PBE+D3 run on AuCuSn2 in Pnnm, no. 58 finished: average DOS within approximately ±0.2 eV of the Fermi level = 0.328 states/eV per atom
HSE06@PBE run on cinnabar HgTe (10-10) surface, 14.3 Å thin film finished: calculated minimum direct band gap = 0.824 eV [measured: bulk HgTe (zincblende, F-43m): band gap = 0.0 eV (298 K, zero-gap, direct)]
DFT (PBEsol) run on ZrTi2GeO8 in Pm, no. 6 finished: ΔHf = -2.81 eV atom⁻¹
HSE03 run on SnGe4SeTe4 in R3m, (11-20) surface, 6.3 Å film finished: ionization potential = 5.17 eV
DFT (PBEsol) run on Ca2AsBr in P3m1 finished: max. Γ phonon freq. (computed cell) = 241.7 cm-1
DFT (PBEsol) run on FeNiTlS2 (100) surface in I-4m2, no. 119, 5.5 Å thin film (remark: not the ground state) finished: mean nearest-neighbor separation = 2.284 angstrom, extent of the slab's atomic coordinates along the surface normal = 4.625 angstrom, closest atom–atom distance = 2.043 angstrom
PET-OMAD-S (machine-learned potential) run on Si2CGe (11-20) surface in P3m1, no. 156, 6.9 Å thin film finished: surface energy = 0.55 J m-2
r2SCAN+D3(BJ) run on Sn3SSe5 in Cm, no. 8, nanosheet, 1 ML finished: cleaving energy = 0.29 J m-2
DFT (PBEsol) run on InGaSb2 in P3m1, (11-20) surface, 8.9 Å film finished: surface energy = 0.40 J m-2
DFT (PBEsol) run on ordered Sc0.8In0.2N in R-3m, no. 166, neutral point defect V_N (site 3 of 3), 30-atom cell, chemical potentials of the pure elements finished: formation energy E_f = 3.74 eV
PET-OMat-S (machine-learned potential) run on HAlO2, nanosheet finished: mean 2D Young's modulus = 175.2 N/m
DFT-LDA run on TiIrO3 in R3c (remark: doubtful: it includes the strain energy of another functional's geometry) finished: ΔHf = -1.99 eV atom⁻¹